We ran HSE06 on thoreaulite (SnTa2O6) and found that its calculated bandgap is 3.06 eV.
When tetragonal KLiNb2O6 (P4mm, No. 99) is calculated with HSE06+D3, the calculated bandgap is 2.21 eV.
We ran B3LYP on orthorhombic CuZn2AlS4 (Pnma, No. 62) and found that its calculated bandgap is 3.20 eV.
We ran HSE06+D3 on monoclinic ordered In0.5Al0.5I2 (C2/m, No. 12) and found that its calculated bandgap is 1.83 eV.
We ran DD-r²SCANH on tetragonal lithium chlorite (P4_2/ncm, No. 138) and found that its calculated bandgap is 6.71 eV.
When chalcopyrite-type NaPN2 is calculated with HSE06, the calculated bandgap is 6.16 eV.
We ran r²SCAN+rVV10 on tetragonal Hf2Sb (I4/mmm, No. 139) and found that its calculated bandgap is 0.00 eV.
When hexagonal BaCuP (P6_3/mmc, No. 194) is calculated with PBE, the calculated bandgap is 0.00 eV.